Calculated properties

compound; space group; case; functional; result
PtAuInSn; P3m1; -; phonons alone in PBEsol, at 300 K; electron mean free path at room temperature 10.7 nm
RbBa2O; Cmme, #67; -; GGA-PBEsol; "electron–phonon coupling constant times mean square phonon energy 35 meV²; logarithmic average phonon frequency ω_log 6.7 meV"
Hg2MoO4·H2O; P-1, #2; treated as non-magnetic; r²SCAN+rVV10; "mass density 7.13 g/cc; cohesive energy (E_coh) 3.89 eV/atom"
BaSr2UN4; Fmm2, #42; -; HSE; theoretical energy band gap 2.3 eV